Simulation summary

When the band of the antisymmetric N-C stretch of CH3 bonded to N (mixed with the rock of CH3 bonded to N; 2 modes per cell) at the reacting site after the step O-SiMe3* + SiH(NMe2)3 → O-SiH(NMe2)2* + SiMe3(NMe2) (earlier: SiMe3(NMe2) binds at O-H and loses NMe2 as HNMe2) on α-cristobalite SiO2(101) with a single-silanol density of 4.9 nm⁻² (1.6 nm² surface cell) is calculated with rev-vdW-DF2 (remark: the product may have lower forms), the mean bond distance of the stretching bonds is 1.461 Å.
We ran rev-vdW-DF2 on the band of the antisymmetric C-H stretch of CH3 bonded to Sn (6 modes per cell) at the reacting site before the step O-SnMe3* + H2O → O-SnMe2(OH)* + CH4 (earlier: SnMe4 binds at O-H and loses Me as CH4) on a-InGaZnO4 surface at a coverage of 6.9 OH/nm² (1.2 nm² surface cell) (remark: one small patch, and a learned potential made the glass) and found that its mean bond distance of the stretching bonds is 1.099 Å.